| formula | symmetry | method | splitting of the top two valence bands [eV] |
|---|---|---|---|
| orthorhombic BaGeN2 | Cmce | r2SCAN | 0.09 |
| BaLaCuTeS2 | Cmcm | r²SCAN+rVV10 | 0.13 |
| monoclinic Rb3Pm2TmTe6 | C2/m | r²SCAN+rVV10 | 0.00 |
| tetragonal KLaSe4 | P4/nbm | r²SCAN+rVV10 | 0.39 |